{"compound": "L12 HfRh3", "method": "optB88-vdW", "DOS near EF (about ±0.2 eV) [states/eV per atom]": 0.894, "mean magnitude of the group velocity on the Fermi surface [10⁵ m/s]": 4.288}
{"compound": "(10-10)-oriented TiMoN2 surface", "space_group": "P-3m1", "system": "film 9.8 angstroms in thickness", "method": "DFT (PBEsol)", "DOS near EF (about ±0.2 eV) [states/eV per atom]": 0.442}
{"compound": "CoCuSi2", "system": "thin (010)-oriented layer, thickness ≈ 11 Å, indices referred to the ordered cell, Li substituted for the outermost Cu", "method": "r2SCAN meta-GGA", "DOS near EF (about ±0.2 eV) [states/eV per atom]": 0.379}
{"compound": "TaGe2", "system": "(0001) film, about 9 Å thick", "method": "DFT-LDA", "DOS near EF (about ±0.2 eV) [states/eV per atom]": 0.633}